First-principles data

monoclinic Ru$_2$PtTiSi$_4$ in Pm was studied in r2SCAN, where its mean distance from the Ru site to its 10 nearest neighbours equals 2.662 Å.